First-principles data

Si [Fd-3m], ordered alloy with Se on 1 of 16 Si sites, neutral Si15Se cell of symmetry F-43m, in shear on (111) along [11-2], other stresses relaxed by r2SCAN (remark: on a k-mesh that may miss the band edges) → calculated bandgap Eg under 36.8% shear deformation (lowest empty minus highest filled level, zero when the guest atom adds free electrons or holes) 0.00 eV, calculated bandgap Eg under 37.6% shear deformation (lowest empty minus highest filled level, zero when the guest atom adds free electrons or holes) 0.00 eV, calculated bandgap Eg under 38.5% shear deformation (lowest empty minus highest filled level, zero when the guest atom adds free electrons or holes) 0.00 eV, calculated bandgap Eg under 39.4% shear deformation (lowest empty minus highest filled level, zero when the guest atom adds free electrons or holes) 0.00 eV
AlN [P63mc], (10-10) cleavage through a layer of interstitial N, WZ phase, 1.62 N nm⁻² or 1 per 4 primitive (1×1) cells of the plane, net charge q = 0, cleavage between atomic layers separated by 1.79 Å, each half ending in both Al and N by r2SCAN (remark: on a k-mesh that may miss the band edges) → calculated band-gap energy at an unrelaxed cleavage opening of 0.25 Å 1.22 eV, calculated band-gap energy at an unrelaxed cleavage opening of 0.45 Å 1.25 eV, calculated band-gap energy at an unrelaxed cleavage opening of 0.65 Å 1.26 eV, calculated band-gap energy at an unrelaxed cleavage opening of 0.9 Å 1.27 eV, calculated band-gap energy at an unrelaxed cleavage opening of 1.4 Å 1.22 eV, calculated band-gap energy at an unrelaxed cleavage opening of 2.2 Å 1.12 eV